Simulation summary

We ran revPBE0 on orthorhombic magnesium zinc arsenide (Mg2ZnAs2) (Ibam) (-1.5% [001] uniaxial strain) and found that its computed band gap is 1.07 eV.
We ran revTPSS on orthorhombic Pd5Sn intermetallic (Pmmn) and found that its computed band gap is 0.00 eV.
When orthorhombic tantalum molybdenum oxide (TaMoO5) (Pmma) is calculated with rMS-RPBEl, the computed band gap is 0.00 eV.
When orthorhombic strontium lanthanum zinc silicide (SrLaZn2Si2) (Pmma) is calculated with TM, the computed band gap is 0.00 eV.
When trigonal magnesium cadmium zinc sulfide (MgCd2Zn3S6) (P3m1) (P3m1 ordered phase, 14% dissimilar pairs) is calculated with r²SCAN, the computed band gap is 1.96 eV.
When GdYO4 (Cm) (on the lattice of LuYO4) is calculated with GGA-PBEsol, the computed band gap is 3.15 eV.
We ran M05 on rhombohedral Al3B2P3As2 (R3m) and found that its computed band gap is 2.05 eV.
We ran r²SCAN on orthorhombic VPt3 intermetallic (Pmmn) (using the NbPt3 cell parameters) and found that its computed band gap is 0.00 eV.